DFT results

Ti$_{2}$Nb$_{3}$ZrN$_{6}$ (space group P3m1) | SevenNet-l3i5 (machine-learned potential) | elastic stiffness constant C$_{44}$: 125.6 GPa